* Fe2Si3 [P-3m1]: phonons alone in r²SCAN, at 300 K electron MFP at 300 K (r²SCAN, incl. SOC correction if any) 5.4 nm, r2SCAN electron-phonon resistivity at 300 K, SOC-corrected where applicable 18.99 μΩ·cm
* Sc5Si6 [Cmmm]: phonons alone in r²SCAN, at 300 K electron MFP at 300 K (r²SCAN, incl. SOC correction if any) 8.7 nm, r2SCAN electron-phonon resistivity at 300 K, SOC-corrected where applicable 25.03 μΩ·cm
* HfCuSn [P63mc]: the Boltzmann equation for a metal (on r²SCAN's electron-phonon coupling, with PBEsol's spin-orbit correction) electron MFP at 300 K (r²SCAN, incl. SOC correction if any) 7.6 nm, r2SCAN electron-phonon resistivity at 300 K, SOC-corrected where applicable 34.97 μΩ·cm, line resistivity at 8 nm linewidth and 300 K (square cross-section, r2SCAN with any spin-orbit coupling correction) 28.5 μΩ·cm, τ_Drude (300 K, r2SCAN, SOC-corrected where applicable) 15.3 fs, maximum-to-minimum directional resistivity ratio 3.75, smallest principal value of the phonon-limited resistivity tensor at 300 K 17.87 μΩ·cm
* Sc4Sb3S [Cmmm]: the Boltzmann equation for a metal (on r²SCAN's electron-phonon coupling, with PBEsol's spin-orbit correction) electron MFP at 300 K (r²SCAN, incl. SOC correction if any) 9.3 nm, r2SCAN electron-phonon resistivity at 300 K, SOC-corrected where applicable 27.35 μΩ·cm, line resistivity at 8 nm linewidth and 300 K (square cross-section, r2SCAN with any spin-orbit coupling correction) 44.0 μΩ·cm, τ_Drude (300 K, r2SCAN, SOC-corrected where applicable) 15.3 fs, maximum-to-minimum directional resistivity ratio 1.10, smallest principal value of the phonon-limited resistivity tensor at 300 K 26.08 μΩ·cm
* BaPd2In3 [Cmcm]: phonons alone in r²SCAN, at 300 K electron MFP at 300 K (r²SCAN, incl. SOC correction if any) 5.4 nm, r2SCAN electron-phonon resistivity at 300 K, SOC-corrected where applicable 42.00 μΩ·cm
* V2B3 [Cmcm]: phonons alone in r²SCAN, at 300 K electron MFP at 300 K (r²SCAN, incl. SOC correction if any) 8.6 nm, r2SCAN electron-phonon resistivity at 300 K, SOC-corrected where applicable 13.00 μΩ·cm
* Zr3Pd4Ge4 [Immm]: phonons alone in r²SCAN, at 300 K electron MFP at 300 K (r²SCAN, incl. SOC correction if any) 13.0 nm, phonon-limited electrical resistivity at 300 K 61.08 μΩ·cm
* Nb7Mo5 [Cmmm]: phonons alone in r²SCAN, at 300 K electron MFP at 300 K (r²SCAN, incl. SOC correction if any) 9.3 nm, r2SCAN electron-phonon resistivity at 300 K, SOC-corrected where applicable 8.01 μΩ·cm
* ScMo [P4/nmm]: phonons alone in r²SCAN, at 300 K electron MFP at 300 K (r²SCAN, incl. SOC correction if any) 7.7 nm, r2SCAN electron-phonon resistivity at 300 K, SOC-corrected where applicable 18.98 μΩ·cm
* CaNi2Si2 [I4/mmm]: phonons alone in r²SCAN, at 300 K electron MFP at 300 K (r²SCAN, incl. SOC correction if any) 7.9 nm, phonon-limited electrical resistivity at 300 K 13.15 μΩ·cm
* ZrZn [Pm-3m]: phonons alone in r²SCAN, at 300 K electron MFP at 300 K (r²SCAN, incl. SOC correction if any) 20.3 nm, phonon-limited electrical resistivity at 300 K 28.21 μΩ·cm
* Ta2Co [I4/mcm]: the Boltzmann equation for a metal (on r²SCAN's electron-phonon coupling, with PBEsol's spin-orbit correction) electron MFP at 300 K (r²SCAN, incl. SOC correction if any) 2.4 nm, r2SCAN electron-phonon resistivity at 300 K, SOC-corrected where applicable 63.47 μΩ·cm, line resistivity at 8 nm linewidth and 300 K (square cross-section, r2SCAN with any spin-orbit coupling correction) 72.7 μΩ·cm, τ_Drude (300 K, r2SCAN, SOC-corrected where applicable) 7.0 fs, maximum-to-minimum directional resistivity ratio 1.09, smallest principal value of the phonon-limited resistivity tensor at 300 K 61.71 μΩ·cm
* Sc4GeS3 [I4/mmm]: phonons alone in r²SCAN, at 300 K electron MFP at 300 K (r²SCAN, incl. SOC correction if any) 7.3 nm, r2SCAN electron-phonon resistivity at 300 K, SOC-corrected where applicable 21.85 μΩ·cm
* Th5Sc3 [P4/mmm]: the Boltzmann equation for a metal (on r²SCAN's electron-phonon coupling, with PBEsol's spin-orbit correction) electron MFP at 300 K (r²SCAN, incl. SOC correction if any) 2.4 nm, r2SCAN electron-phonon resistivity at 300 K, SOC-corrected where applicable 85.16 μΩ·cm, line resistivity at 8 nm linewidth and 300 K (square cross-section, r2SCAN with any spin-orbit coupling correction) 84.3 μΩ·cm, τ_Drude (300 K, r2SCAN, SOC-corrected where applicable) 6.3 fs, ρ_max/ρ_min over directions (r2SCAN, SOC-corrected where applicable) 1.99, phonon-limited resistivity at 300 K along the most conductive direction (r2SCAN, with any spin-orbit correction) 71.03 μΩ·cm
* Ag4Au3 [Immm]: the Boltzmann equation for a metal (on r²SCAN's electron-phonon coupling, with PBEsol's spin-orbit correction) electron MFP at 300 K (r²SCAN, incl. SOC correction if any) 31.7 nm, r2SCAN electron-phonon resistivity at 300 K, SOC-corrected where applicable 3.46 μΩ·cm, line resistivity at 8 nm linewidth and 300 K (square cross-section, r2SCAN with any spin-orbit coupling correction) 12.6 μΩ·cm, τ_Drude (300 K, r2SCAN, SOC-corrected where applicable) 23.4 fs, maximum-to-minimum directional resistivity ratio 1.21, smallest principal value of the phonon-limited resistivity tensor at 300 K 3.19 μΩ·cm
* Y5In2O2 [Imma]: phonons alone in r²SCAN, at 300 K electron MFP at 300 K (r²SCAN, incl. SOC correction if any) 3.7 nm, r2SCAN electron-phonon resistivity at 300 K, SOC-corrected where applicable 110.86 μΩ·cm